Calculations on BCl2 on Mo(111) with rev-vdW-DF2 yield a shortest Cl–Mo bond length between adsorbate and surface of 2.56 Å, a shortest B–Mo bond length between adsorbate and surface of 2.15 Å and a maximum Cl–B bond distance in the adsorbate of 1.90 Å.